{"formula": "the reaction MoCl5* + AlH3* → AlH3Cl* + MoCl4* on Mo(110)", "xc": "harmonic transition-state theory on optB88-vdW//rev-vdW-DF2", "remark": "the same calculation in rev-vdW-DF2 missed its lab check on barriers; a bond is so stretched that an adsorbate may be little more than its pieces; only an estimate, as no saddle converged", "log10 of the reverse rate coefficient in s⁻¹ per surface site at 300 °C, for unit coverages of the reacting species": 0.6}
{"formula": "the reaction CH3Cl* → CH3* + Cl* on Si-terminated C54-TiSi2(111)", "xc": "harmonic transition-state theory on RPBE//rev-vdW-DF2", "log10 of the reverse rate coefficient in s⁻¹ per surface site at 300 °C, for unit coverages of the reacting species": -4.7, "base-10 logarithm of the reactive sticking coefficient at 300 °C": -12.3}
{"formula": "Si2H6* + I* → SiH3SiH2* + HI* on the Si-terminated (10-11) surface of hexagonal MoSi2", "xc": "harmonic transition-state theory on optB88-vdW//rev-vdW-DF2", "remark": "the same calculation in rev-vdW-DF2 missed its lab check on barriers; a bond is so stretched that an adsorbate may be little more than its pieces; the surface itself rearranges", "log10 of the reverse rate coefficient in s⁻¹ per surface site at 300 °C, for unit coverages of the reacting species": 6.1}
{"formula": "SiH4* dissociation into SiH3* + H* on the Ru(0001) surface at an acac coverage of 2.5 nm⁻²", "case": "1.59 nm² cell, acac: acetylacetonate", "xc": "harmonic transition-state theory on RPBE//rev-vdW-DF2", "remark": "may be too fast, as any rise to the separated fragments isn't counted", "log10 of the reverse rate coefficient in s⁻¹ per surface site at 300 °C, for unit coverages of the reacting species": 10.2}
{"formula": "the reaction Mo(NH2)(CO)3* → Mo(NH2)(CO)2* + CO* on Mo/N-terminated β-Mo2N(001)", "xc": "harmonic transition-state theory on optB88-vdW//rev-vdW-DF2", "remark": "the same calculation in rev-vdW-DF2 missed its lab check on barriers; the surface itself rearranges", "log10 of the reverse rate coefficient in s⁻¹ per surface site at 300 °C, for unit coverages of the reacting species": 4.2}
{"formula": "H transfer to the surface, SiH3OC(CF3)(CHC(CF3)(O))* → SiH2OC(CF3)(CHC(CF3)(O))* + H*, on Ir(211)", "xc": "harmonic transition-state theory on rev-vdW-DF2", "remark": "this method missed its lab check on barriers; a pose with a barely broken bond is lower; it probably has a faster way to split; the saddle is mainly another motion than the bond's breaking", "log10 of the reverse rate coefficient in s⁻¹ per surface site at 300 °C, for unit coverages of the reacting species": -3.3}
{"formula": "bond-breaking step O3* → O2* + O* on oxygen-precovered rhodium (111), 6.0 O nm⁻²", "case": "1.01 nm² surface supercell", "xc": "harmonic transition-state theory on RPBE//rev-vdW-DF2", "log10 of the reverse rate coefficient in s⁻¹ per surface site at 300 °C, for unit coverages of the reacting species": -2.5, "decadic logarithm of the reactive sticking coefficient at 300 °C in the absence of blocking by the layer": 0.0}